{"formula": "stishovite (SiO2)", "sg": "P42/mnm", "xc": "r2SCAN", "remark": "doubtful: it includes the strain energy of another functional's geometry", "energy relative to the C2/c structure [meV/atom]": 136.2}